First-principles data

an iridium monosilicide/germanium (001) Schottky contact was studied in DFT (r2SCAN), where its specific interfacial energy equals 1.12 J/m^2.
Within r²SCAN+rVV10, face-centered cubic gold (111) on cubic bismuth orthosilicate (100), coincidence cell 3 is found to have a minimum interfacial distance of 2.25 angstrom and an interfacial dipole shift of 0.439 eV.
Within r²SCAN+rVV10 with HSE06 band edges, P-3m1 Ni2In3(0001) on C2/m AlNbO4(20-1) (remark: this method failed a lab check: a barrier's change between two metals on one substrate) is found to have a ΦBn of 1.93 eV and a ΦBp of 3.19 eV.
B3 beryllium telluride (110) on trigonal barium zincate (01-12) was studied in r²SCAN+rVV10, where its work of separation equals 1.63 J/m^2, its minimum interfacial distance equals 1.53 angstrom and its interfacial dipole shift equals 1.52 eV.
Within r²SCAN+rVV10, indium monoselenide (0001) [P63/mmc] on cubic calcium sulfide (100) is found to have a work of separation of 0.270 J/m^2, a minimum interfacial distance of 3.43 angstrom and an interfacial dipole shift of 0.172 eV.
P4/mmm TaRu(110) on Cmcm TiSi2(010), fit 2 was studied in r²SCAN+rVV10, where its work of separation equals 4.69 J/m^2, its minimum interfacial distance equals 2.41 angstrom and its CPD equals -0.587 eV.
a hexagonal scandium oxysulfide (0001)/cubic cadmium telluride (110) stack, coincidence cell 3 was studied in r²SCAN+rVV10 with HSE06 band edges, where its valence band offset of Sc2O2S with respect to CdTe equals -0.798 eV and its conduction band offset of Sc2O2S with respect to CdTe equals 1.15 eV.
Within HSE06 + spin-orbit coupling, InAlN (In content 12.5%)/AlGaN (Al content 87.5%), pseudomorphic on In0.125Al0.875N(0001) is found to have a conduction band offset of Al0.875Ga0.125N with respect to In0.125Al0.875N of 0.527 eV, a calculated Eg(In0.125Al0.875N) of 4.40 eV and a calculated Eg(Al0.875Ga0.125N) of 4.96 eV.
an orthorhombic lanthanum indate (100)/cubic gallium arsenide (110) stack was studied in r²SCAN+rVV10 with HSE06 band edges, where its valence band offset of LaInO3 with respect to GaAs equals -2.82 eV and its conduction band offset of LaInO3 with respect to GaAs equals 0.222 eV.
Within r²SCAN+rVV10, titanium disilicide (010) [Fddd] on D019 trititanium aluminide (0001) is found to have a work of separation of 4.14 J/m^2, a minimum interfacial distance of 2.49 angstrom and a CPD of 0.272 eV.
Within r²SCAN with hybrid band edges, an a-Al0.9Nd0.1O0.91N0.39 gate dielectric on gallium nitride (remark: a learned potential made the glass; 4f levels left out) is found to have a valence band offset (barrier for holes) of 0.211 eV.
a B3 aluminum antimonide (100)/sodalite-type tetracalcium trialuminate (100) stack was studied in r²SCAN+rVV10 with HSE06 band edges, where its valence band offset of AlSb with respect to Ca4Al6O13 equals 3.41 eV and its conduction band offset of AlSb with respect to Ca4Al6O13 equals -0.636 eV.